{"compound": "orthorhombic Sb2Te2Se", "space_group": "Pnma", "method": "r2SCAN+rVV10", "mean Bader charge (Sb) [e]": 0.70, "mean Bader charge (Te) [e]": -0.38, "mean Bader charge (Se) [e]": -0.64}
{"compound": "cubic Y2Rh6B", "space_group": "Fm-3m", "method": "r2SCAN", "nearest neighbours (Rh–B) [Å]": 2.10, "nearest neighbours (Y–Rh) [Å]": 2.89}
{"compound": "monoclinic NaUI4Br2", "space_group": "C2", "method": "r2SCAN+U", "electrons per atom (filled shells, U 6d)": 2.6, "electrons per atom (filled shells, U 5f)": 2.8, "band centre from the valence band top (filled shells, U 5f) [eV]": -1.01, "electrons per atom (filled shells, I 5p)": 5.2, "band centre from the valence band top (filled shells, I 5p) [eV]": -1.11, "electrons per atom (filled shells, Br 4p)": 5.3}
{"compound": "monoclinic Rb3HBrCl", "space_group": "P21/m", "method": "r2SCAN+rVV10", "calculated least direct gap [eV]": 3.82}
{"compound": "tetragonal Zr6GaTe", "space_group": "I4/mmm", "method": "r2SCAN", "nearest neighbours (Zr–Ga) [Å]": 2.99, "nearest neighbours (Zr–Te) [Å]": 2.99, "nearest neighbours (Zr–Zr) [Å]": 3.00}
{"compound": "trigonal FrLa(SeO4)2", "space_group": "P-3", "method": "r2SCAN shifted to the HSE06 gap", "onset of direct absorption at 1 per μm [eV]": 6.63, "calculated onset above band gap [eV]": 0.48, "onset of direct absorption at 10 per μm [eV]": 7.25, "direct absorption at 589 nm [per μm]": 0.00, "efficiency of an ideal solar cell 0.5 μm thick by direct absorption [%]": 0.0}
{"compound": "tetragonal BaSr2AsN", "space_group": "P4/mmm", "method": "r2SCAN+rVV10", "elastic constant (C11) [GPa]": 114, "elastic constant (C12) [GPa]": 25.1, "elastic constant (C13) [GPa]": 15.1, "elastic constant (C33) [GPa]": 111, "elastic constant (C44) [GPa]": 28.1, "elastic constant (C66) [GPa]": 42.7}
{"compound": "orthorhombic Zr2As5", "space_group": "Cmcm", "method": "r2SCAN+rVV10", "formation energy [eV/atom]": -0.76}
{"compound": "cubic Co2GaSe4", "space_group": "Fd-3m", "method": "r2SCAN", "magnetisation [T]": 0.088, "spin polarisation at Fermi level [%]": 100}
{"compound": "hexagonal SrReH9", "space_group": "P63/mmc", "method": "r2SCAN", "formation energy [eV/atom]": -0.32}
{"compound": "tetragonal Ba2MgRh4Sn3", "space_group": "P-4m2", "method": "r2SCAN", "absorption of a small sphere in water (400 to 700 nm) [μm²/μm³]": 23, "absorption of a small sphere in water (700 to 1350 nm) [μm²/μm³]": 6.5}
{"compound": "RbCd2ScBr8", "space_group": "C2/m", "method": "r2SCAN+rVV10", "hole mass (at 5° from [101]) [m_e]": 1.9, "hole mass (at 12° from [10−1]) [m_e]": 7.5, "hole mass (along b) [m_e]": 9.3}